InGaZnO$_4$ (amorphous, low density, 4.75 g/cm³), Ga atom (bonded to 4 O; 3.50 Å from the defect) at interstitial H (charge -1; as H on metal; nearest metals Zn at 1.7 Å, In at 2.1 Å, Zn at 2.9 Å, In at 2.9 Å and Ga at 3.3 Å)
functional: HSE06 on r²SCAN geometries
remark: such values missed their lab check; a learned potential made the glass; usually not the lowest form at this charge
quadrupole coupling C_Q of ⁷¹Ga: 7.9 MHz